Calculated properties

Formula, Symmetry, System, Functional, Result
W3SiGe5, C2, -, PBEsol, minimum optical phonon frequency ω_min at the Γ point (imaginary modes negative) 114.1 1/cm
Sr2CuO2Cl, R-3m, -, PBEsol, minimum optical phonon frequency ω_min at the Γ point (imaginary modes negative) 57.93 1/cm; lattice thermal conductivity (κ_xx + κ_yy + κ_zz)/3 at 300 K 3.993 W m-1 K-1; κ_lat ⊥ c at 300 K 4.251 W m-1 K-1; c-axis lattice thermal conductivity at 300 K 3.476 W m-1 K-1; average κ_L at 300 K (isotopically pure) 4.029 W m-1 K-1; average high-frequency dielectric constant 3.751
cubic MnFeNiGa, "F-43m, No. 216", at 2.5 GPa, MACE-MPA-0 (machine-learned potential), minimum optical phonon frequency ω_min at the Γ point (imaginary modes negative) 212.6 1/cm
tetragonal CdZnSn2As4, "I-4, No. 82", at 4.5 GPa, PET-OMat-S (machine-learned potential), minimum optical phonon frequency ω_min at the Γ point (imaginary modes negative) 32.51 1/cm
tetragonal Ba2PdAgC, "P4/mmm, No. 123", -, PBEsol, minimum optical phonon frequency ω_min at the Γ point (imaginary modes negative) 24.68 1/cm
cubic TiNH, "F-43m, No. 216", -, rev-vdW-DF2, minimum optical phonon frequency ω_min at the Γ point (imaginary modes negative) -250.6 1/cm
Cd3SnSe4, I-42m, +2% uniaxial strain along [100], PBEsol, minimum optical phonon frequency ω_min at the Γ point (imaginary modes negative) 32.64 1/cm
rhombohedral InAl4P4N, "R3m, No. 160", -, PBEsol, minimum optical phonon frequency ω_min at the Γ point (imaginary modes negative) 48.56 1/cm